r²SCAN+D3(BJ)-ATM+SOC predicts that Mg2YPd3 (P4/mmm) has a density of states within about 0.4 eV of the Fermi energy of 0.410 states/eV per atom.

r2SCAN predicts that a neutral lanthanum-site vacancy in LaNi₃Zn₂ (P6/mmm) (36 atoms/cell) has a density of states within about 0.4 eV of the Fermi energy of 0.496 states/eV per atom.